DFT results

* tetragonal BeGeP2 (space group I-42d, No. 122): BSE on r2SCAN phosphorus K-edge XANES linear dichroic signal 0.05 Mb, energy of the first P K-edge peak below the conduction band minimum (BSE) -0.2 eV
* hexagonal GaNa3P4Sr3 (space group P63mc, No. 186): BSE on r2SCAN phosphorus K-edge XANES linear dichroic signal 0.08 Mb, energy of the first P K-edge peak below the conduction band minimum (BSE) -1.8 eV
* K2Na3SiP3 (space group Pnma): BSE on r2SCAN phosphorus K-edge XANES linear dichroic signal 0.27 Mb, energy of the first P K-edge peak below the conduction band minimum (BSE) -0.1 eV